{"compound": "In3TaF6", "space_group": "P-31m, trigonal", "method": "r2SCAN+rVV10", "formation energy from the elements [eV per atom]": -2.40}